Computed values

PBEsol gives interstitial O at the (10-12) twin boundary in WC-type TaN (one solute atom per 0.69 nm²) (remark: not checked against measurements) a segregation energy at the most stable site, relative to an interstitial site in bulk TaN (negative = favourable) of -3.37 eV.